{"compound": "cubic CuCl(110)/rhombohedral Ba3W2O9(11-23) heterostructure", "method": "r2SCAN+rVV10 with HSE06 band edges", "valence band offset ΔEv (positive if lower in Ba3W2O9) [eV]": 2.88, "conduction band offset ΔEc (positive if lower in Ba3W2O9) [eV]": 0.322}
{"compound": "cubic AlP(110)/rhombohedral LaAlO3(10-14) heterostructure", "method": "r2SCAN+rVV10 with HSE06 band edges", "valence band offset ΔEv (positive if lower in LaAlO3) [eV]": 3.29, "conduction band offset ΔEc (positive if lower in LaAlO3) [eV]": 0.312}
{"compound": "cubic LiCl(100)/tetragonal SrO2(001) heterostructure", "method": "r2SCAN+rVV10 with HSE06 band edges", "valence band offset ΔEv (positive if lower in SrO2) [eV]": -1.14, "conduction band offset ΔEc (positive if lower in SrO2) [eV]": 2.05}
{"compound": "cubic SrTiO3(110)/monoclinic Zn2V2O7(021) heterostructure", "method": "r2SCAN+rVV10 with HSE06 band edges", "valence band offset ΔEv (positive if lower in Zn2V2O7) [eV]": -0.129, "conduction band offset ΔEc (positive if lower in Zn2V2O7) [eV]": -0.245}
{"compound": "Fm-3m Li2O(111) on R-3m Al4C3(0001)", "method": "r2SCAN+rVV10 with HSE06 band edges", "valence band offset ΔEv (positive if lower in Al4C3) [eV]": -3.82, "conduction band offset ΔEc (positive if lower in Al4C3) [eV]": 0.704}
{"compound": "F-43m GaSb(110) on P-3m1 TiS2(0001)", "method": "r2SCAN+rVV10 with HSE06 band edges", "valence band offset ΔEv (positive if lower in TiS2) [eV]": 0.253, "conduction band offset ΔEc (positive if lower in TiS2) [eV]": 0.253}
{"compound": "R3m BaTiO3(11-20) on P21/c LaTaO4(100)", "method": "r2SCAN+rVV10 with HSE06 band edges", "valence band offset ΔEv (positive if lower in LaTaO4) [eV]": 0.0684, "conduction band offset ΔEc (positive if lower in LaTaO4) [eV]": -1.26}
{"compound": "cubic HfO2(111)/orthorhombic CaSc2O4(100) heterostructure", "method": "r2SCAN+rVV10 with HSE06 band edges", "valence band offset ΔEv (positive if lower in CaSc2O4) [eV]": -0.721, "conduction band offset ΔEc (positive if lower in CaSc2O4) [eV]": -0.485}